Calculated properties

Within DD-RSH-CAM, P$_{Ge}$ in cristobalite-like GeSe$_2$ (space group I$\bar{4}$2d) (remark: a further charge may be stable; this method missed its lab check) is found to have a highest stable charge of 1 e and a lowest stable charge of -1 e.
Within DD-RSH-CAM, Mg$_{Hf}$ in HfZrO$_4$ (space group Cmmm) is found to have a highest stable charge of 2 e and a lowest stable charge of -2 e.
Within r2SCAN with HSE06 band edges, Sn$_{In}$ in bixbyite In$_2$O$_3$ (space group Ia$\bar{3}$) (lattice site of multiplicity 8 and Wyckoff letter a, bonded to 6 O, bond lengths averaging 2.18 Å) (remark: a further charge may be stable; this method missed its lab check) is found to have a highest stable charge of 1 e and a lowest stable charge of 0.00 e.
Within DD-RSH-CAM, Pb$_{B}$ in h-BN (remark: this method missed its lab check) is found to have a highest stable charge of 1 e.
Within HSE06, hydrogen adatom on a free-standing trigonal-prismatic (2H) MoSe$_2$ monolayer is found to have a highest stable charge of 1 e and a lowest stable charge of -1 e.
H_ad on free-standing puckered single-layer SnSe was studied in dielectric-dependent range-separated hybrid r2SCAN, where its highest stable charge equals 1 e and its lowest stable charge equals -1 e.
Within HSE06, K on In's site in ZnInGaO4 (space group R3m) (remark: a further charge may be stable) is found to have a highest stable charge of 0.00 e and a lowest stable charge of -2 e.
Within r2SCAN with HSE06 band edges, Mg$_{C}$ in cubic diamond (C) is found to have a highest stable charge of 1 e and a lowest stable charge of -2 e.
C$_{Ti}$ in rutile TiO$_2$ (space group P4$_2$/mnm) was studied in HSE06, where its highest stable charge equals 4 e and its lowest stable charge equals 0.00 e.
Within r2SCAN with HSE06 band edges, In$_{Y}$ in bixbyite Y$_2$O$_3$ (lattice site of multiplicity 8 and Wyckoff letter a, bonded to 6 O, bond lengths averaging 2.28 Å) is found to have a highest stable charge of 0.00 e and a lowest stable charge of -2 e.
Within DD-RSH-CAM, F$_{O}$ in beta-Ga$_2$O$_3$ (space group C2/m) (4i site, CN = 3 (Ga), mean d = 1.91 Å) (remark: this method missed its lab check) is found to have a highest stable charge of 1 e and a lowest stable charge of 0.00 e.
Interstitial Zn in wurtzite InN (space group P63mc) was studied in DD-RSH-CAM (remark: a further charge may be stable; a lower state may be missing; this method missed its lab check), where its highest stable charge equals 2 e and its lowest stable charge equals 0.00 e.
Si on S's site in wurtzite CdS (space group P63mc) was studied in HSE06 (remark: a further charge may be stable), where its highest stable charge equals 4 e and its lowest stable charge equals -1 e.
Sn$_{Y}$ in YAG (Y$_3$Al$_5$O$_{12}$) was studied in r2SCAN with HSE06 band edges (remark: a further charge may be stable; this method missed its lab check), where its highest stable charge equals 1 e and its lowest stable charge equals -1 e.
Zr$_{Si}$ in β-Si$_3$N$_4$ (space group P6$_3$/m) was studied in r2SCAN with HSE06 band edges (remark: a further charge may be stable), where its highest stable charge equals 0.00 e.
N$_{Se}$ in cubic ZnSe was studied in r2SCAN with HSE06 band edges (remark: this method missed its lab check), where its highest stable charge equals 0.00 e and its lowest stable charge equals -1 e.
Within r2SCAN with HSE06 band edges, Co$_{i}$ in c-BP (remark: a lower state may be missing) is found to have a highest stable charge of 1 e and a lowest stable charge of -1 e.
Li on Hf's site in monoclinic HfO2 (space group P21/c) was studied in HSE06, where its highest stable charge equals 1 e and its lowest stable charge equals -3 e.
Within DD-RSH-CAM, Au$_{i}$ in α-SnO (space group P4/nmm) (remark: a lower state may be missing; a further charge may be stable; this method missed its lab check) is found to have a highest stable charge of 1 e and a lowest stable charge of 0.00 e.
Within DD-RSH-CAM, Zr$_{Al}$ in Al$_7$BN$_8$ (space group Cm) (ordered alloy, Wyckoff position 4b, coordinated by 4 N at an average distance of 1.90 Å) (remark: a further charge may be stable; this method missed its lab check) is found to have a highest stable charge of 1 e.
Ba$_{Cu}$ in cuprite Cu$_2$O was studied in r2SCAN with HSE06 band edges (remark: a further charge may be stable; this method missed its lab check), where its highest stable charge equals 1 e and its lowest stable charge equals 0.00 e.
Interstitial C in rutile SnO2 (space group P42/mnm) was studied in r2SCAN with HSE06 band edges (remark: a further charge may be stable; a lower state may be missing; a charge may not be stable), where its highest stable charge equals 4 e.
Within HSE06, Cr$_{Ti}$ in tetragonal PbTiO$_3$ (remark: a further charge may be stable; this method missed its lab check) is found to have a highest stable charge of 1 e and a lowest stable charge of -1 e.
Within r2SCAN with HSE06 band edges, Cd$_{Si}$ in alpha-quartz SiO$_2$ (remark: a further charge may be stable) is found to have a highest stable charge of 0.00 e and a lowest stable charge of -2 e.